Calculated properties

crystal, symmetry, system, method, remark, result
Zr6PS9Te2, -, "sheet, closely spaced dopants", DFT (r2SCAN), doubtful, interaction energy of the pair (negative for attraction) -0.734 eV
InGa4P3As2, I-4m2, "Ge_As, 1/6 substitution", DFT-PBEsol, -, substitution energy 1.07 eV
ZrNb4CrC6, P2/m, "neutral Va_Nb (site 2 of 2), 24-atom host supercell", DFT-PBEsol, not the ground state, density of states within about 0.4 eV of the Fermi level 0.394 states/eV per atom; net spin moment of the cell 0.000 μB; largest spin moment on one atom 0.000 μB
TiAuAl, P-6m2, -, EAM (force field), doubtful: it relaxed to a cell whose proportions differ from the given one's by over 8%, lowest optical phonon at the zone centre (negative if imaginary) -30.51 cm⁻¹
Ni2Ge (dinickel germanide), P-62m, "neutral Va_Ge (site 1 of 2), 27-atom host supercell", DFT (r2SCAN), -, mean outward shift of the defect site's first shell of neighbours -0.128 Å; largest shift of a host atom 0.223 Å
InTeS2, R-3m, "(10-10) surface, 4.4-Å-thick slab", hybrid DFT (HSE06), -, calculated band gap 0.00 eV
Sc3Pd7, C2/m, "(100) surface, 7.0 Å film", DFT (r2SCAN), -, surface energy 1.53 J/m2
hexagonal perovskite Ba3LaRu2O9, -, "Re_Ru, 1/4 substitution", r2SCANh, -, calculated widest gap near the Fermi level 0.656 eV; calculated gap between filled and empty levels 0.000 eV; net spin moment of the cell 5 μB; largest spin moment on one atom 1.399 μB
Ag2GaBO4, I-4, "(100) surface, 12.1-Å-thick slab", DFT-PBEsol, -, electron affinity 5.05 eV
Ba2Ag, P-3m1, "Li_Ag, 1/9 substitution", r2SCAN+SOC, -, density of states within about 0.4 eV of the Fermi level 1.089 states/eV per atom
LiGaSi, F-43m, "(110) surface, 10.3 Å film", hybrid DFT (HSE06), -, work function 4.16 eV
Ga4Al2P3As3, P-4m2, "In_Ga (site 1 of 2), 1/16 substitution", DFT (r2SCAN), -, lattice constant a 3.951 Å; lattice constant c 16.73 Å; mean distance from the doped site to its 4 nearest neighbours 2.548 Å; change in volume per atom 0.991 %
L21 MnFe2Al, -, -, vdW-DF-cx, not the ground state, density of states within about 0.2 eV of the Fermi level 0.593 states/eV per atom; mean Fermi velocity 1.087 10⁵ m/s; spin polarisation near the Fermi level 77.28 %; largest spin moment on one atom 2.198 μB
RbCrS2O8, P-3, "Se_S, 1/6 substitution", LDA+U, -, net spin moment of the cell 9 μB; largest spin moment on one atom 2.850 μB
2H-molybdenum(IV) telluride, -, "Ag_Mo, 1/8 substitution", BEEF-vdW, "doubtful: the moment doesn't fit the electron count, so bands are partly filled on this k-mesh", net spin moment of the cell 1.194 μB; largest spin moment on one atom 0.725 μB
YScIn2N4, P2/m, "neutral Va_N (next to 3 In, 2 Sc and 1 Y), 32-atom supercell, elemental reference states", DFT (LDA), doubtful: it includes the strain energy of another functional's geometry, formation energy 3.34 eV
MgCd2Hg2S5, I-4m2, "(100) surface, 6.2-Å-thick slab", hybrid DFT (HSE06), -, calculated band gap 2.13 eV
FeIrGa, P-62m, "(10-10) surface, 4.1-Å-thick slab", PBEsol+SOC, -, "density of states within about 0.2 eV of the Fermi level 1.056 states/eV per atom; largest spin moment on one atom 2.745 μB; largest orbital moment on one atom, in size 0.126 μB"
Ge3C, R-3m, -, DFT (LDA), doubtful: it includes the strain energy of another functional's geometry, formation energy 0.60 eV/atom
In3AlO6, P-6m2, "(11-20) surface, 3.4-Å-thick slab", DFT-PBEsol, -, surface energy 0.87 J/m2
YAgSe2, P-3m1, "(11-20) surface, 16.1 Å film", HISS, -, electron affinity 3.42 eV
Au6Ag5Sn, C2/m, "(010) surface, 13.1 Å film", EV93, -, density of states within about 0.2 eV of the Fermi level 0.280 states/eV per atom
Mg3Cd3Zn2S8, P-4, -, PBEsol+D3(BJ), -, calculated widest gap near the Fermi level 1.955 eV; calculated gap between filled and empty levels 1.955 eV
MgCdZn3Te5, R3m, "(11-20) surface, 8.8 Å film", PET-OMat-S+D3(BJ) (machine-learned potential), -, surface energy 0.41 J/m2